{"compound": "diamond cubic silicon", "space_group": "#227", "system": "C_Si–Bi_Si center, charge 0, spin 1/2, about C3v symmetry, nucleus: Si with 4 Si at 2.35 to 2.36 Å, 9.35 Å from the atom with the most spin, mean of 3 alike", "method": "r²SCAN on HSE06 geometries", "remark": "rough, as it's sensitive to the k-mesh; the isotropic part lacks core polarization", "isotropic ²⁹Si hyperfine coupling a [MHz]": -11.8, "axial ²⁹Si hyperfine coupling b (A∥ = a + 2b) [MHz]": -0.18}